First-principles data

According to PBEsol on r2SCAN geometries, La at an Mo site in a-MoN (arithmetic mean over sites) (remark: not checked against measurements; a learned potential made the glass; some hops differ from the host atom's; sites were chosen for an easy hop of the host's atom) has a solute–vacancy binding energy for an adjacent Mo vacancy (positive = attraction) of 1.73 eV.
At the PBEsol on r2SCAN geometries level, Re at an Mo site in a-MoN (arithmetic mean over sites) (remark: not checked against measurements; a learned potential made the glass; only 1 site gave a value; sites were chosen for an easy hop of the host's atom) shows a solute–vacancy binding energy for an adjacent Mo vacancy (positive = attraction) of 0.23 eV and an Ea(vacancy hop) − Ea(Mo self-hop), from barrier difference minus vacancy binding of -0.15 eV.
According to RPBE on r2SCAN geometries, Y at an Mo site in a-Mo₂C (arithmetic mean over sites) (remark: not checked against measurements; a learned potential made the glass; only 1 site gave a value; sites were chosen for an easy hop of the host's atom) has a solute–vacancy binding energy for an adjacent Mo vacancy (positive = attraction) of 0.88 eV, a vacancy-mediated migration barrier into an adjacent Mo vacancy of 0.53 eV and an Ea(vacancy hop) − Ea(Mo self-hop), from barrier difference minus vacancy binding of -0.96 eV.
According to PBEsol on r2SCAN geometries, Mg on Mo's site in amorphous MoN (mean over sites) (remark: not checked against measurements; a learned potential made the glass; only 1 site gave a value; sites were chosen for an easy hop of the host's atom) has a solute–vacancy binding energy for an adjacent Mo vacancy (positive = attraction) of 0.61 eV and an Ea(vacancy hop) − Ea(Mo self-hop), from barrier difference minus vacancy binding of -1.52 eV.
According to PBEsol on r2SCAN geometries, Ag at an Mo site in a-Mo₂C (arithmetic mean over sites) (remark: not checked against measurements; a learned potential made the glass; sites were chosen for an easy hop of the host's atom) has a solute–vacancy binding energy for an adjacent Mo vacancy (positive = attraction) of 0.40 eV.